formula, symmetry, theory, magnetic moment [Bohr magnetons per atom]
cubic PtSnS, P2_13, HSE06 hybrid DFT, 0.00
triclinic Y7ScCr8Te8O48, P-1, r2SCAN+U, 0.00
tetragonal Li6PbBi, P4/mmm, r2SCAN+rVV10, 0.00
tetragonal Mg3Ni4Si4N3, I4/mmm, r2SCAN meta-GGA, 0.00
rock-salt LaSe, Fm-3m, r2SCAN meta-GGA, 0.00
tetragonal TaMnIr2, P4/mmm, r2SCAN meta-GGA, 0.00
orthorhombic Ba4GeSiSe8, Pmc2_1, r2SCAN+rVV10, 0.00
tetragonal Nb8FeRh23, P4/mmm, r2SCAN meta-GGA, 0.00